First-principles data

HSE06 predicts that manganese in an interstitial position in diamond cubic elemental silicon (charge 0, spin 3/2, about C3v symmetry, nucleus: Si with 4 Si at 2.35 to 2.36 Å, 4.5 Å from the atom with the most spin, mean of 6 alike) (remark: the isotropic part lacks core polarization) has a smallest-magnitude principal value of the ²⁹Si hyperfine tensor of 5.62 MHz, a median-magnitude eigenvalue of A(²⁹Si) of 6.31 MHz and a ²⁹Si principal hyperfine coupling constant of largest magnitude of 6.45 MHz.

HSE06 predicts that a carbon divacancy in 4H-carborundum in P6_3mc (4H polytype, charge -1, spin 1/2, on the quasi-cubic site of C and the quasi-cubic site of C, about C1 symmetry, nucleus: Si with 2 C at 2.14 to 2.16 Å and 3 Si at 2.33 to 2.45 Å, 3.91 Å from the atom with the most spin) (remark: the isotropic part lacks core polarization) has a smallest-magnitude principal value of the ²⁹Si hyperfine tensor of -66.7 MHz, a median-magnitude eigenvalue of A(²⁹Si) of -67.3 MHz and a ²⁹Si principal hyperfine coupling constant of largest magnitude of -70.4 MHz.

HSE06 predicts that an aluminum dopant on a silicon site paired with a carbon dopant on a nitrogen site in beta-trisilicon tetranitride (charge +1, spin 1/2, on the N site with 3 Si at a mean 1.73 Å, about C1 symmetry, nucleus: Si with 3 N at 1.71 to 1.73 Å and 1 C at 1.93 Å, 1.93 Å from the atom with the most spin, the higher in isotropic coupling's size of 2 such) (remark: the isotropic part lacks core polarization) has a smallest-magnitude principal value of the ²⁹Si hyperfine tensor of 17.4 MHz, a median-magnitude eigenvalue of A(²⁹Si) of 22.2 MHz and a ²⁹Si principal hyperfine coupling constant of largest magnitude of 23.6 MHz.

HSE06 predicts that a copper dopant on a silicon site in α-quartz silicon(IV) oxide in P3_221 (charge +1, spin 2, about C2 symmetry, nucleus: Si with 4 O at 1.59 to 1.69 Å, 3.36 Å from the atom with the most spin, mean of 2 alike) (remark: a lower, rearranged state exists; the isotropic part lacks core polarization) has a smallest-magnitude principal value of the ²⁹Si hyperfine tensor of 7.74 MHz, a median-magnitude eigenvalue of A(²⁹Si) of 8.68 MHz and a ²⁹Si principal hyperfine coupling constant of largest magnitude of 8.98 MHz.